Computed values

Q: What does HSE06 give for V_O + H near the interface of m-HfO2(001) on amorphous SiO2 (1.5 Å from interface 1 in m-HfO2) (remark: one site in one model; this method missed its lab check)?
A: The isotropic Hf-177 hyperfine coupling constant of the atom with the largest spin density, charge state 0 is 50.3 MHz.